Simulation summary

HSE06 gives the complex formed by a substitutional carbon impurity at the boron site and a substitutional magnesium impurity at the boron site in B1 N1 (F-43m) (charge -1, spin 1/2, about C1 symmetry, nucleus: B with 4 N at 1.56 to 1.57 Å, 2.35 Å from the atom with the most spin) (remark: this charge is never the stable one; in a test radical the isotropic part was over 25% off the all-electron value) a boron-11 hyperfine tensor eigenvalue closest to zero of 15.5 MHz, an intermediate-magnitude principal value of the ¹¹B hyperfine tensor of 17.2 MHz, a largest-magnitude principal value of the ¹¹B hyperfine tensor of 19.9 MHz and a core-polarization correction to the ¹¹B Fermi-contact hyperfine coupling of -0.55 MHz.